Calculated properties

Compound, Symmetry, System, Method, Remark, Zr 3d core-level shift relative to the perfect crystal [eV]
monoclinic ZrO2, P21/c, "vacancy of O, charge +2, on the O site with 3 Zr at 2.05 to 2.16 Å, atom: Zr with 6 O at 2.04 to 2.22 Å, 2.3 Å from the defect", HSE06 ΔSCF on r2SCAN geometries, "such values missed their lab check, which had only other elements", 0.52